Computed values

- amorphous SiO$_2$ with a surface OH concentration of 4.1 × 10¹⁴ cm⁻², etch step (*O)2SiF2 + HF(g) → (*O)SiF3 + *OH (HF breaking the Si-O back bond, with a neighbouring group of the surface as the proton's relay), Si site, starting bonds (Å): F 1.58, F 1.58, O 1.59, O 1.61, cell 1.45 nm²: r²SCAN+rVV10 (remark: this method missed its lab check on barriers; one patch of a glass that a learned potential made; one site of one small amorphous model; the surface is metastable, as it has a lower form) reverse barrier 2.21 eV
- hydroxylated m-HfO$_2$(001) at a bridging OH coverage of 7.6 nm⁻², surface O atom (bonded to 2 Hf, and to Hf of the adsorbate; 0.6 Å below the adsorbate-free surface's top heavy atom; one of 2 alike) beside the adsorbed product of the step O-Hf(C5H5)(NMe2)2* + H2O → O-Hf(C5H5)(NMe2)(OH)* + HNMe2 (earlier: HfCp(NMe2)3 binds at O-H and loses NMe2 as HNMe2), surface concentration Γ = 0.95 nm⁻²: PBEsol ΔSCF on r²SCAN+rVV10 geometries (remark: its lab check passed, but had no case like this; the product may have lower forms) core-level O 1s binding energy (from the vacuum level of the adsorbate-free surface, calibrated to one measured line) 535.14 eV, core-level O 1s binding-energy shift (relative to the substrate's own line) -0.27 eV